hydroxylated (1̄11) surface of monoclinic ZrO₂, with 4.5 bridging OH groups per nm², reaction MoCl5 → MoCl4* + Cl* at a full inhibitor layer of (dimethylamino)trimethylsilane (bound by SiMe3(NMe2) + H* → SiC3H9* + C2H7N; 3.0 per nm²), less one molecule per cell,, 10 Pa gas pressure, 1.33 nm² cell
functional: transition-state theory on HSE06-D3(BJ)//r2SCAN+rVV10
remark: not checked against measurements; with estimated vibrations
log10 of the rate constant from the adsorbed state in s⁻¹ at 400 °C: 9.5

gaseous SnHBr2, name: dibromohydridotin
functional: ωB97X-D3(BJ)
harmonic frequency 1 of 6 (lowest to highest): 74 cm^-1
harmonic frequency 2 of 6 (lowest to highest): 261 cm^-1
harmonic frequency 3 of 6 (lowest to highest): 277 cm^-1
harmonic frequency 4 of 6 (lowest to highest): 482 cm^-1
harmonic frequency 5 of 6 (lowest to highest): 518 cm^-1
harmonic frequency 6 of 6 (lowest to highest): 1843 cm^-1

wurtzite ZnO with Li on 25% of the cation sites and Al on 25% of the cation sites, stress-free, one quasi-random Zn24Li12Al12O48 cell, single domain
functional: DFT-LDA
remark: the same calculation in r2SCAN+rVV10 missed its lab check
d33: 13.3 pm/V
d31: -6.2 pm/V
d15: -12.6 pm/V
clamped-film piezoelectric coefficient d33,f along c: 7.50 pm/V

wurtzite AlN (space group P63mc), Sr on Al's site, charge -1, no free-carrier scattering, 1e20 defects/cm³
functional: PBEsol (partly with r2SCAN force constants) + T-matrix and Boltzmann transport
remark: the same calculation in r2SCAN missed its lab check on dopants that give free carriers; the defect's scattering is probably a little low
300 K lattice thermal conductivity k⊥c: 106 W m⁻¹ K⁻¹
lattice thermal conductivity along the c axis at 300 K: 106 W m⁻¹ K⁻¹

gas-phase DEA reaction H₂NCH₂CH₂NH₂ + e⁻ → NH₂CH₂CH₂NH⁻ + H, parent molecule: ethylenediamine
functional: B2GP-PLYP-D3(BJ)//ωB97X-D3(BJ)
remark: not checked against measurements
0 K thermochemical limit for the reaction: 3.35 eV

formation of the AsCl₂⁺/Br⁻ ion pair in electron collisions with free AsCl₂Br molecules
functional: PBE0-D3(BJ)//ωB97X-D3(BJ)
remark: not checked against measurements
0 K thermochemical limit for the reaction: 8.02 eV

diamond cubic Si (space group Fd-3m), Se on Si's site next to Se on Si's site, charge 0, atom: Si with 3 Si at 2.32 to 2.34 Å and 1 Se at 2.41 Å, 2.4 Å from the defect
functional: HSE06 ΔSCF on r2SCAN geometries
remark: such values missed their lab check; one k-point can split like atoms by about 0.3 eV; the frozen core may make Si's shifts 10 to 20% too large; less sure, as charge may have moved towards the hole
Si 2p core-level shift relative to the perfect crystal: 0.28 eV

InGaZnO₄ in a low-density amorphous state at 5.53 g/cm³, Ga atom (with a share of the trapped electrons; neighbours O at 1.84, 1.84, 1.86 and 1.89 Å; nearest metal Ga at 2.70 Å; 2.25 Å from the defect) at an O vacancy (charge 0; the missing O was bonded to 1 In, 1 Ga and 2 Zn; nearest metals In at 1.9 Å, Zn at 2.0 Å, Zn at 2.2 Å, Ga at 2.3 Å and Zn at 3.6 Å)
functional: r2SCAN ΔSCF
remark: not checked against measurements; a learned potential made the glass
XPS chemical shift ΔEb of the Ga 2p level relative to its mean in the defect-free film: -0.07 eV

gaseous InCl2(OtBu), name: (tert-butoxo)dichloroindium
functional: B2GP-PLYP-D3(BJ)//ωB97X-D3(BJ)
remark: not checked against measurements; the ion is at best metastable
ionization energy (adiabatic): 9.29 eV

Si–N bond rupture upon H₃PO₄ attack on the silicon nitride model compound Si(OH)₃-NHSiH₃ in aqueous media, associative attack at 1 molar etchant, with 3 more water molecules included explicitly
functional: LC-ωPBE-D3(BJ)/SMD//B3LYP-D4
remark: this method missed its lab check
relative Gibbs energy of the pre-reactive complex (25 °C, separated reactants as zero): 26.3 kJ/mol
Gibbs free energy of the first transition state (Si-O bond formation) relative to the separated reactants at 25 °C: 43.8 kJ/mol
free energy ΔG of the reaction intermediate referenced to infinitely separated reactants (adduct, 25 °C): 1.9 kJ/mol
relative free energy of TS2 at 25 °C (Si-N cleavage, separated reactants taken as zero): 21.9 kJ/mol
G(product complex) − G(separated reactants) at 25 °C: -36.2 kJ/mol

the reaction CH2C(O)CH2O* → CH2C(O)CHO* + H* on Cu(111)
functional: RPBE//rev-vdW-DF2
reaction barrier measured from the adsorbed reactant: 0.97 eV

La₅B₂N₆ (space group C2/m), r²SCAN geometry, b < c < a setting
functional: r2SCAN + spin-orbit coupling
average carrier speed at the Fermi level: 4.93 ×10⁵ m/s

one Rh atom on free-standing monolayer 1T-PtSe2 with two Se vacancies, one in each face and as close as they can be
functional: r2SCAN+rVV10
remark: this method missed its lab check; a lower state that displaces an atom of the sheet isn't counted
E_bind at the most favourable binding site, free-atom reference, positive when bound: 5.08 eV
energy change on moving one Rh atom from the bulk to its most stable site: 0.71 eV
energy at the most stable site relative to an adatom on the pristine sheet: -2.14 eV

a-In–Ga–Zn–O with cation ratio In:Ga:Zn = 2:2:1, In atom (bonded to 6 O; 3.20 Å from the defect) at interstitial H (charge -1; as H on metal; nearest metals Zn at 1.9 Å, In at 1.9 Å, In at 2.1 Å, In at 3.2 Å and In at 3.3 Å)
functional: LAK on r2SCAN geometries
remark: such values missed their lab check, which had only other elements; a learned potential made the glass; usually not the lowest form at this charge
C_Q (e²qQ/h) of ¹¹⁵In: -114 MHz

a-Al₂O₃ with an OH site density of 7.2 sites/nm², reaction [C4H10O3Si]H* + MoO2Cl2 → [C4H10O3Si]MoO2Cl* + HCl at a full inhibitor layer of butyltrihydroxysilane (bound by Si(nBu)(OH)3 + OH* → SiC4H11O3* + H2O; 3.6 per nm²), 10 Pa gas pressure, 1.11 nm² cell
functional: transition-state theory on ωB97M-V//r2SCAN+rVV10
remark: not checked against measurements; an unconfirmed saddle; one patch of a glass that a learned potential made; the slab has a lower form; with estimated vibrations
log10(net TOF / s⁻¹) at 250 °C, without competing reactions: 0.2
log10(net TOF / s⁻¹) at 400 °C, without competing reactions: 0.1
log10(net TOF / s⁻¹) at 550 °C, without competing reactions: 0.1

α-cristobalite SiO₂(101) surface with 4.9 single silanol groups per nm², band of the Si-O stretch of OH bonded to Hf and Si (mixed with the motion of the slab's own bonds; one mode per cell) at the reacting site after the step Hf-O-H* + SiCl4 → Hf-O-SiCl3* + HCl (earlier: HfCl4 binds at O-H and loses Cl as HCl, then H2O replaces the grafted group's Cl with OH, releasing HCl (three times)), 1.6 nm² surface cell
functional: rev-vdW-DF2
remark: not checked against measurements; the product may have lower forms
out-of-plane IR intensity per cell: 51 km/mol